Formula & Space group & Theory & Remark & Result \\
\hline
K3NpO4 & P2/c & r²SCAN & - & maximum phonon frequency 626 cm^-1; average phonon frequency ⟨ω⟩ 240 cm^-1; Debye temperature from the mean phonon frequency 460 K; maximum phonon gap 0 cm^-1; zero-point vibrational energy 44.6 meV/atom; mass-specific isochoric heat capacity at 298 K 0.416 J/(g K) \\
AgAl(SO4)2 & C2/m, No. 12 & r²SCAN & has imaginary modes & lowest phonon frequency ω_min (imaginary shown as negative) -42 cm^-1; maximum phonon frequency 1303 cm^-1; frequency of the uppermost LO branch as q → 0 1303 cm^-1 \\